Calculated properties

At the r²SCAN+rVV10 level, the band of the O-H stretch of hydrogen-bonded OH bonded to Si (one mode per cell) at the reacting site before the step O-MoOCl3* + H → O-MoOCl2* + HCl (earlier: MoOCl4 binds at O-H and loses Cl as HCl) on α-cristobalite SiO₂(101) surface with 4.9 single silanol groups per nm² (1.6 nm² cell) (remark: not checked against measurements) shows a surface-normal component of the infrared intensity per cell of 130 km/mol.